Calculated properties

Calculations on Li13Sb3Te2 (C2/m) with r2SCAN+rVV10 yield a mean atomic volume of 19.2 A^3/atom.
Calculations on Ge3B4O8Te4 (I-4) with DFT (PBE) yield a mean atomic volume of 32.3 A^3/atom.